When a surface Al atom (bonded to 3 O, and to N of the adsorbate; 0.3 Å above the adsorbate-free surface's top heavy atom; one of 2 alike) beside reacted Ta(NMe2)5 (split into C8H24N4Ta (on Al and O) and C2H6N (on Al)) on bare α-Al2O3 (0001) substrate (surface concentration Γ = 0.73 nm⁻²) is calculated with r²SCAN+rVV10 (remark: other products may be lower), the shortest Al–O bond is 1.71 angstrom, the d_max(Al–O) is 1.73 angstrom and the aluminum–nitrogen bond distance to the adsorbate is 1.95 angstrom.